Computed values

Calculations on an O atom (bonded to 1 Ga and 2 Zn; 2.96 Å from the defect) at an O vacancy holding one H (charge +1; as H on metal; the missing O was bonded to 1 Ga and 3 Zn; nearest metals Zn at 1.7 Å, Zn at 1.9 Å, Zn at 2.2 Å, Ga at 2.9 Å and Zn at 2.9 Å) in In-Ga-Zn oxide (amorphous, 1:3:6 metal atomic ratio) with r2SCAN (remark: such values missed their lab check; a learned potential made the glass) yield a quadrupole coupling C_Q of ¹⁷O of 5.55 MHz and a field-gradient asymmetry η of 0.33.